C54 TiGe2 (Fddd), (010) surface, 8.5 Å film by DFT (r2SCAN) → surface energy per unit area 1.31 J/m²
GaCuZr4 (P4/mcc), (101) face, 4.1 Å thick by MACE-MPA-0 (machine-learned potential) → surface energy per unit area 1.56 J/m²